Crystal & Symmetry & Case & Method & Remark & Result \\
\hline
α-quartz SiO2 & P3221 & C on O's site next to interstitial Cu, net spin 2 μB at charge +1 and 1 μB at charge 0 & r2SCAN & the spin is unsure; one vibration describes it poorly; such values missed their lab check & Huang–Rhys factor on the q = +1 potential energy surface, starting from the q = 0 structure 48; effective mode energy in charge state +1, one-dimensional +1/0 configuration coordinate 16 meV; Huang–Rhys factor on the q = 0 potential energy surface, starting from the q = +1 structure 82; effective mode energy in charge state 0, one-dimensional +1/0 configuration coordinate 13 meV; emission FWHM at 0 K for electron capture in charge state +1 0.53 eV; PL FWHM (0 K, hole capture, initial charge 0) 0.49 eV \\
corundum (Al$_2$O$_3$) & - & Si$_{Al}$-La$_{Al}$ complex, charge 0, spin 1/2, about C1 symmetry, nucleus: O with 1 Si at 1.71 Å, 2 Al at 1.83 to 1.93 Å and 1 La at 2.55 Å, 1.71 Å from the atom with the most spin & DD-PBE0 on HSE06 geometries & this charge is never the stable one & isotropic ¹⁷O HFCC -121 MHz; axial component of the ¹⁷O hyperfine tensor, (A∥ − A$_{iso}$)/2 -12.6 MHz; site spin magnetisation (Voronoi-cell integration) 0.083 electrons \\
bixbyite In$_2$O$_3$ & Ia$\bar{3}$, no. 206 & point defect Be$_{In}$, charge +1, spin 1, on the In site with 6 O at a mean 2.19 Å, about C1 symmetry, nucleus: O with 3 In at 2.14 to 2.27 Å, with the most spin, mean of 2 alike & HSE06 & a lower, rearranged state exists & ¹⁷O HFC principal value A$_{ii}$ (lowest in magnitude) 38.3 MHz; intermediate-magnitude principal value of the ¹⁷O hyperfine tensor 38.6 MHz; ¹⁷O principal hyperfine coupling constant (largest in magnitude) -153 MHz; core contribution to the ¹⁷O Fermi contact term 55.2 MHz \\
4H-SiC & P63mc & Mg on Si's site next to vanadium (V, which isn't a vacancy) on Si's site, 4H polytype, charge -1, on the Si site with 4 C at 1.88 to 1.89 Å and the Si site with 4 C at 1.89 to 1.90 Å & r2SCAN & such values missed their lab check & defect-induced change in the 1s binding energy of one carbon atom 1.2 Å from the center of the defect (initial-state model, relative to the perfect crystal) -0.56 eV; defect-induced change in the 1s binding energy of one carbon atom 2.1 Å from the center of the defect (initial-state model, relative to the perfect crystal) -0.28 eV; initial-state E$_B$(defective) − E$_B$(pristine) for C 1s, averaged over 2 atoms 2.6 Å from the defect center -1.63 eV; initial-state E$_B$(defective) − E$_B$(pristine) for Si 2p, averaged over 2 atoms 2.7 Å from the defect center -0.59 eV; initial-state E$_B$(defective) − E$_B$(pristine) for C 1s, averaged over 2 atoms 3.1 Å from the defect center -0.10 eV; defect-induced change in the 1s binding energy of one carbon atom 3.5 Å from the center of the defect (initial-state model, relative to the perfect crystal) -1.50 eV \\